Task: estimate the AM05 result for Au (Fm-3m).
Answer: DOS within ~0.4 eV of E_F 0.268 states/eV per atom and highest Γ-point phonon frequency of the simulation cell 147.3 cm^-1

Q: What does PBE give for MgCoO3 (R-3)?
A: The length of lattice vector a is 4.944 Å, the unit-cell edge length c is 13.65 Å, the crystallographic density D_x is 4.526 g/cm^3 and the average nearest-neighbour interatomic distance is 1.906 Å.

Q: What does PBEsol give for GaSb (Fm-3m)?
A: The DOS within ~0.2 eV of E_F is 0.554 states/eV per atom, the mean carrier speed at the Fermi energy is 11.68 10⁵ m/s and the total energy with respect to the P4/mmm structure is -85.60 meV per atom.

Q: What does PBE give for cubic In₂Pt (Fm3̄m, No. 225) (+2% biaxial strain in the (001) plane)?
A: The DOS within ~0.2 eV of E_F is 0.407 states/eV per atom, the mean carrier speed at the Fermi energy is 10.75 10⁵ m/s, the E_strained − E_unstrained is 6.351 meV per atom and the avg. in-plane stress (+ = tension) is 2.250 GPa.

Q: What does PBEsol give for rhombohedral Zn₃Ca₂O₅ (R3m, No. 160)?
A: The electron effective mass is 0.24 m_e.

Q: What does LDA give for NiAs-type manganese telluride (-2% biaxial strain in the (0001) plane)?
A: The total magnetic moment per atom is 0.0 μ_B/atom.

Q: What does SevenNet-l3i5 (machine-learned potential) give for rhombohedral GaInFeO₄ (R3m, No. 160) (remark: not the ground state)?
A: The elastic tensor component C44 is 35.56 GPa, the ν (Hill average) is 0.368, the longitudinal sound velocity v_l (polycrystalline) is 5.608 km s⁻¹, the transverse acoustic velocity v_T in polycrystalline form is 2.560 km s⁻¹ and the Debye temperature from elastic constants is 371.5 K.

Q: What does optB88-vdW give for cubic perovskite strontium cobaltite (Pm3̄m, No. 221) (-2.4% biaxial strain in the (001) plane)?
A: The DOS within ~0.2 eV of E_F is 0.678 states/eV per atom, the spin polarization near E_F is -75.06 % and the largest atomic spin magnetic moment is 1.832 μ_B.
In the lab, unstrained SrCoO3 (cubic perovskite, Pm-3m) shows an ordered moment of 2.1 μB (polycrystal, for Co, electrochemical synthesis).

Q: What does PBEsol give for orthorhombic Si₂N₂O (disilicon dinitride oxide) (Cmc2₁, No. 36) (-1.2% biaxial strain in the (010) plane)?
A: The lowest q = 0 optical phonon frequency ν_opt (minus sign if imaginary) is 185.4 cm^-1, the mean clamped-ion dielectric constant is 3.402 and the orientationally averaged refractive index in the long-wavelength limit is 1.844.
In the lab, unstrained Si2N2O (sinoite, Cmc21) shows a refractive index of 1.85 (at 589 nm, greatest principal value).

Q: What does PBEsol give for tetragonal ordered Ga₀.₂₅Al₀.₇₅S (I4̄2m, No. 121)?
A: The DOS within ~0.2 eV of E_F is 0.074 states/eV per atom.

Q: What does PBEsol give for hexagonal Cr₂Sc (P6₃/mmc, No. 194)?
A: The E_form is 0.2 eV/atom.

Task: estimate the PBEsol result for cubic GaAgPtMn (F4̄3m, No. 216).
Answer: E_form -0.2 eV/atom

Task: estimate the HSE06@PBE result for an ultrathin sheet of ordered GeTe₀.₅Se₀.₅ (+2% uniaxial strain along a shortest lattice vector, other dimensions held) (remark: doubtful: the k-points may have missed a band edge, or a crossing of bands).
Answer: E_vac − E_CBM 3.4 eV

Q: What does PET-OMat-S (machine-learned potential) give for monoclinic RuPtCo₂Si₄ (Pm, No. 6)?
A: The E_form is -0.6 eV/atom.

Task: estimate the SevenNet-l3i5 (machine-learned potential) result for Cd2SnGeO6 (R3).
Answer: elastic tensor component C44 25.83 GPa, ν (Hill average) 0.359, longitudinal sound velocity v_l (polycrystalline) 5.327 km s⁻¹, transverse acoustic velocity v_T in polycrystalline form 2.501 km s⁻¹ and Debye temperature from elastic constants 358.9 K

Q: What does PBE give for rhombohedral ordered Ge₀.₂Si₀.₈ (R3m, No. 160) (+0.75% biaxial strain in the (0001) plane)?
A: The hole conductivity effective mass (directional harmonic mean) is 0.204 m_e.